Computed values

Calculations on Na4AgF3 (#194) with DFT-r2SCAN yield an average volume per atom of 14.5 A^3/atom.
With DFT-r2SCAN, we obtain for Li2Co3FeO8 (R-3m) (remark: the magnetic order is undecided) a largest atomic magnetic moment of 2.29 μ_B, a μ_0M_s of 0.28 T, an unsigned degree of spin polarisation at E_F of 96 % and an energy of the lowest non-ferromagnetic order relative to the ferromagnetic state of 0.0 meV per magnetic atom.